DFT results

Crystal & Space group & Method & Remark & Result \\
\hline
Pa-3 RuSe2(100) on F-43m InP(100) & - & r²SCAN+rVV10 with HSE06 band edges & - & valence band lineup (film measured from the substrate) -0.327 eV; conduction band lineup (film measured from the substrate) -0.482 eV \\
Zn(0001) on Al-ended Ti2AlC(0001) (211 MAX structure) & - & r²SCAN+rVV10 & - & work of separation 1.73 J/m²; wetting angle 0 °; interface spacing 2.29 Å \\
CF/TiNBr vdW heterojunction & - & r²SCAN+rVV10 with HSE06 band edges & - & conduction band lineup (top layer measured from the bottom layer) 1.23 eV \\
hexagonal CaAgAs (0001)/orthorhombic MgTe2O5 (010) & - & r²SCAN+rVV10 & - & work of separation 1.03 J/m²; d_min (film–substrate) 2.28 Å; interface dipole -1.23 eV \\
Pm-3m CsPbBr3(110) on Fd-3m Ge(100), fit 4 & - & r²SCAN+rVV10 & - & work of separation 0.620 J/m²; d_min (film–substrate) 2.51 Å; interface dipole -0.324 eV \\
P21/m TiS3(001) on I4/mmm CaO2(001) & - & r²SCAN+rVV10 with HSE06 band edges & - & valence band lineup (film measured from the substrate) 0.845 eV; conduction band lineup (film measured from the substrate) -3.18 eV \\
In0.3125Ga0.6875As/In0.75Al0.125Ga0.125As0.0625P0.9375 on InP(001) & - & HSE06 with spin–orbit coupling & - & conduction band lineup (second layer measured from the first layer) 0.433 eV; valence band lineup (first layer measured from the second layer) 0.456 eV; computed bandgap of the first layer 0.589 eV; computed bandgap of the second layer 1.48 eV \\
cubic NiAl (110)/polar orthorhombic ZrO2 (100), lattice match 2 & - & r²SCAN+rVV10 & - & d_min (film–substrate) 1.82 Å; interface dipole 0.686 eV \\
cubic TmAu (100) contact on tetragonal ZnGeP2 (100) & - & r²SCAN+rVV10 with HSE06 band edges & this method failed a lab check: a barrier's change between two metals on one substrate; 4f levels left out & n-SBH 1.02 eV; p-SBH 0.852 eV \\
face-centered cubic Pt (110)/PuBr3-type DyCl3 (010) & - & r²SCAN+rVV10 & this method failed a lab check: work of separation & work of separation 0.526 J/m² \\
Cmcm BaZnOS(001) on P-6m2 GaSe(0001) & - & r²SCAN+rVV10 & - & work of separation 0.243 J/m²; d_min (film–substrate) 3.41 Å; interface dipole 0.00893 eV \\
TiO2 (101) (I41/amd) covered by β-BaCu4S3 (010) & - & r²SCAN+rVV10 with HSE06 band edges & - & valence band lineup (film measured from the substrate) 2.78 eV; conduction band lineup (film measured from the substrate) 0.0510 eV \\
I222 Ag2BaSnS4(001) on F-43m CdTe(110) & - & r²SCAN+rVV10 with HSE06 band edges & - & valence band lineup (film measured from the substrate) 0.186 eV; conduction band lineup (film measured from the substrate) 0.215 eV \\
Sc2O & Fd-3m & r²SCAN & - & density 3.78 g/cm^3; decomposition energy ΔE_d (compound minus competing phases) 83 meV/atom; cohesive energy of the solid 5.69 eV/atom; N(E_F) 0.55 per eV per atom \\
cubic HfN (100)/cubic Fe (100) & - & r²SCAN+rVV10 & - & work of separation 2.24 J/m²; d_min (film–substrate) 2.14 Å; CPD -1.67 eV \\
α-Co2Si (100) contact on cubic Ca3BiN (110) & - & r²SCAN+rVV10 with HSE06 band edges & this method failed a lab check: a barrier's change between two metals on one substrate & n-SBH 0.456 eV \\
Cmc21 Ca3Ti2O7(100) on I4/mmm CaO2(001) & - & r²SCAN+rVV10 & - & work of separation 0.606 J/m²; d_min (film–substrate) 2.31 Å; interface dipole -0.451 eV \\
tetragonal Zr2Ni (101) contact on cubic PbSe (110) & - & r²SCAN+rVV10 with HSE06 band edges & this method failed a lab check: a barrier's change between two metals on one substrate & p-SBH 0.558 eV \\
Al0.5625Ga0.4375As/Al0.75Ga0.25P0.625Sb0.375 heterostructure, strained to Al0.5625Ga0.4375As (001) & - & HSE06 with spin–orbit coupling & - & conduction band lineup (second layer measured from the first layer) -0.224 eV; valence band lineup (first layer measured from the second layer) -0.339 eV; computed bandgap of the first layer 1.96 eV; computed bandgap of the second layer 1.39 eV \\
tetragonal TaP (103)/hexagonal C (0001) & - & r²SCAN+rVV10 & - & work of separation 0.378 J/m²; d_min (film–substrate) 3.28 Å; CPD 0.658 eV \\
cubic KBr (100)/tetragonal Ca4Sb2O (001) & - & r²SCAN+rVV10 & - & work of separation 0.638 J/m²; d_min (film–substrate) 3.04 Å; interface dipole -1.16 eV \\
orthorhombic IrGe (001)/face-centered cubic Au (100) & - & r²SCAN+rVV10 & - & work of separation 2.39 J/m²; d_min (film–substrate) 2.49 Å; CPD -0.443 eV \\
Ti3La on amorphous ZrO2 & - & r²SCAN & a learned potential made the glass; this method failed a lab check: effective work function on HfO₂ & effective work function 3.59 eV \\
tetragonal TiAlN2 (001) [rock salt (100)] contact on tetragonal AlInAs2 (001) [zincblende (100)] & - & r²SCAN+rVV10 with HSE06 band edges & this method failed a lab check: a barrier's change between two metals on one substrate & n-SBH 0.580 eV; p-SBH 0.818 eV \\
orthorhombic Y4C5 (010)/cubic CoSi (100) & - & r²SCAN+rVV10 & - & work of separation 2.57 J/m²; d_min (film–substrate) 1.98 Å; CPD -1.46 eV \\
tetragonal BaNb4O6 (001) contact on tetragonal LaOCl (001) & - & r²SCAN+rVV10 with HSE06 band edges & this method failed a lab check: a barrier's change between two metals on one substrate & n-SBH 0.442 eV; p-SBH 5.16 eV \\
trigonal Pr2O3 (0001) covered by cubic BaSe (100) & - & r²SCAN+rVV10 with HSE06 band edges & 4f levels left out & valence band lineup (film measured from the substrate) 1.29 eV; conduction band lineup (film measured from the substrate) -1.24 eV \\
cubic TiN (100)/zircon-type NbBO4 (110) & - & r²SCAN+rVV10 & this method failed a lab check: work of separation & work of separation 0.987 J/m² \\
GeH/SnSe2 vdW heterojunction & - & r²SCAN+rVV10 & unreliable, as it has next to no gap & areal binding energy 8.45 meV/Å^2; interlayer separation 2.72 Å; interface dipole -0.327 eV \\
columbite-type MgNb2O6 (100) covered by palmierite-type Ba3V2O8 (0001) & - & r²SCAN+rVV10 with HSE06 band edges & - & valence band lineup (film measured from the substrate) 0.0163 eV; conduction band lineup (film measured from the substrate) 0.176 eV \\
Pm-3m YbPd(111) on P63/mmc BN(0001) & - & r²SCAN+rVV10 & this method failed a lab check: work of separation & work of separation 0.490 J/m² \\
Nb3Ir on amorphous ZrO2 & - & r²SCAN & a learned potential made the glass & vacuum work function of the separated metal slab 3.89 eV; rigid work of separation 3.23 J/m² \\